First-principles data

Formula & Space group & System & Method & Result \\
\hline
Fe₂Co₂Al₃Si & P4/mmm, #123 & P4/mmm ordered phase, 8% dissimilar pairs & N12 & near-Fermi-level density of states (DOS, window half-width ≈ 0.4 eV) 0.775 states/eV per atom; largest local magnetic moment (spin contribution) 0.366 μ_B \\
ordered Zn₀.₂Hg₀.₈S₀.₄Se₀.₆ & Imm2, #44 & - & DFT (r2SCAN) & E_form -0.33 eV per atom \\
ordered Ga₂SSe₁.₅Te₀.₅ & Pm, #6 & - & PBEsol+D3(BJ)+SOC & near-Fermi-level density of states (DOS, window half-width ≈ 0.2 eV) 0.127 states/eV per atom \\
In₄Ga₂AlAs₇ & C2, #5 & +1.6% equibiaxial strain in (001) & HSE12s & calculated minimum direct band gap 0.779 eV \\